the gas-phase protolysis Sn(OH)2Cl2 + H2O → Sn(OH)3Cl + HCl by ωB97X-D3(BJ) -> Sn-O distance (new bond in the first product) 1.94 Å, Sn-O Mayer bond order (new bond in the first product) 1.01, Hirshfeld charge on the Sn in the first product 0.76 e, H-Cl distance (new bond in the second product) 1.28 Å, H-Cl Mayer bond order (new bond in the second product) 0.99